Simulation summary

formula & space group & system & theory & remark & result \\
\hline
Y3RhAl3Ge2 & P-62m & - & AM05 & - & volume per atom 19.2 Å³/atom \\
V1 W3 & #71 & - & r²SCAN & - & density ρ 16.43 g/cm^3; mean nearest-neighbour distance 2.697 Å; a-axis length 3.127 Å; b-axis lattice constant 4.420 Å; c-axis length 8.810 Å; average distance from the V site to its 8 nearest neighbors 2.700 Å \\
SrAu2AgZn2 & P-3m1 & - & HSEsol & - & DOS within ~0.2 eV of E$_{F}$ 0.365 states/eV per atom \\
Ta5WN6 & P-6 & - & r2SCAN+SOC & - & volume per atom 11.3 Å³/atom \\
Ga1 Gd3 O1 & #221 & ε_[001] = -2.4%, uniaxial & GGA-PBEsol & not the ground state & volume per atom 20.5 Å³/atom \\
Zn3BN3 & P4/mmm & - & r²SCAN & - & volume per atom 10.4 Å³/atom \\
Fe1 O6 Sr2 W1 & #225 & - & AM05 & - & computed VBM–CBM gap 0.00 eV \\
HfSnTe4 & C2/m & - & rev-vdW-DF2 & - & isotropic shear modulus μ (Hill approximation) 12.87 GPa; Hill-averaged Young's modulus 33.65 GPa; Poisson's ratio (Hill) 0.307 \\
Bi1 Mg2 Na2 Sb1 & #99 & - & PET-OMat-S (machine-learned potential) & - & isotropic shear modulus μ (Hill approximation) 12.54 GPa; Hill-averaged Young's modulus 32.18 GPa; elastic stiffness c11 52.93 GPa; elastic stiffness c12 7.80 GPa; elastic stiffness c13 14.66 GPa; elastic stiffness c33 42.87 GPa \\
Ag1 Au3 C4 N4 S4 & #6 & - & GGA-PBEsol & - & density ρ 5.085 g/cm^3; mean nearest-neighbour distance 1.505 Å; a-axis length 7.650 Å; b-axis lattice constant 3.782 Å; c-axis length 10.51 Å; β (conventional cell) 90.70 deg \\
Ga1 Pt6 Zn1 & #65 & - & PET-OMat-S (machine-learned potential) & - & K$_{0}$ 202 GPa \\
Cu1 Ga3 Ni2 & #164 & - & GGA-PBEsol & - & wavenumber of the lowest-lying optical phonon at the Brillouin zone centre (negative if imaginary) 85.66 cm^-1 \\
MgSiAsP & I212121 & - & r²SCAN & - & electron effective mass m* 0.35 m_e \\
Cu3 La2 Ni1 & #25 & - & r²SCAN & - & volume per atom 20.2 Å³/atom \\
Au1 Cu1 Si2 Sr1 & #119 & ε_[001] = +0.8%, uniaxial & GGA-PBEsol & without LO-TO splitting & maximum zone-center phonon frequency (no LO-TO splitting) 366 cm^-1 \\
Al3 Pt1 Ta2 & #166 & fixed Ta$_{2}$CoAl$_{3}$ cell & r²SCAN & - & phonon-induced electrical resistivity parallel to the basal plane at 300 K 16.61 μΩ cm; ρ$_{c}$ (phonon-limited, 300 K) 11.97 μΩ cm; total EPC strength λ 0.213; electronic mean free path at T = 300 K 11.19 nm \\
Nb3Ru & Fm-3m & - & GGA-PBEsol & - & electron-phonon resistivity at 300 K 8.8 μΩ cm \\
SrCo2Pb2 & I4/mmm & - & r²SCAN & - & E$_{f}$ 0.15 eV/atom \\
Ag4 Cu1 Zn1 & #12 & - & r²SCAN & - & wavenumber of the lowest-lying optical phonon at the Brillouin zone centre (negative if imaginary) 45.46 cm^-1 \\
Pb2WO5 & C2/c & - & SOGGA & - & reciprocal of the direction-averaged inverse hole effective mass 0.729 m_e \\
Ce1 Co2 Mg1 P2 & #164 & - & r²SCAN & - & E$_{f}$ -0.75 eV/atom \\
CaSnPbTe3 & Imm2 & - & LDA & - & electron effective mass m* 0.14 m_e \\
Gd3CuO6 & P-1 & - & r²SCAN & - & Debye temperature from elastic constants 384.9 K \\
Hf4CO & P2/m & - & GGA-PBEsol & without LO-TO splitting & maximum zone-center phonon frequency (no LO-TO splitting) 592 cm^-1 \\